Simulation summary

Crystal & Space group & Case & Functional & Remark & Substitutional energy [eV] \\
\hline
infinite-layer CuCaO$_{2}$ & - & substitutional chlorine impurity at the oxygen site, substituted fraction x = 1/16 & PBEsol & - & 1.96 \\
CuGePSe & R3m & substitutional antimony impurity at the selenium site, substituted fraction x = 1/13 & HSE06 & doubtful: it includes the strain energy of another functional's geometry & 2.08 \\
Mg3Co4Si4 & I-43m & Zn substituting for Mg, 1 in 12 & r2SCAN+SOC & - & 0.81 \\
arsenopyrite-type IrN$_{2}$ & - & substitutional tellurium impurity at the iridium site, substituted fraction x = 1/16 & r2SCAN+D3(BJ)-ATM & - & 3.68 \\
HfZrS3Te & P-3m1 & Cl substituting for S (site 3 of 3), 1 in 18 & r2SCAN+D3(BJ) & - & -0.04 \\
Sc2Pd & Fd-3m & Hf substituting for Sc (14-fold site), 1 in 16 & vdW-DF3-opt1 & - & 0.36 \\
PtTe & R$\bar{3}$m & substitutional iridium impurity at the platinum site, substituted fraction x = 1/14 & r2SCAN+rVV10 & doubtful & 0.86 \\
ZnCd$_{3}$S$_{4}$ & P$\bar{4}$m2 & substitutional gallium impurity at the cadmium site (site 2 of 2), substituted fraction x = 1/12 & rVV10 & doubtful: it includes the strain energy of another functional's geometry & 0.52 \\
Ti$_{2}$GeO$_{6}$ & P4$_{2}$/mnm & substitutional antimony impurity at the titanium site, substituted fraction x = 1/8 & HSE06 & doubtful: it includes the strain energy of another functional's geometry & 6.20 \\
CaInNSr₂ & P4/mmm, No. 123 & substitutional Ba impurity at the Sr site (Ba_Sr), 1 in every 12 substituted & r²SCAN & - & 0.35 \\
AlSc$_{6}$N$_{7}$ & R$\bar{3}$ & substitutional oxygen impurity at the nitrogen site (next to 6 Sc), substituted fraction x = 1/14 & WC & doubtful: it includes the strain energy of another functional's geometry & -3.04 \\
Pd12CuSn3 & P4/mmm & Bi substituting for Sn (site 1 of 2), 1 in 6 & PBEsol & - & 1.07 \\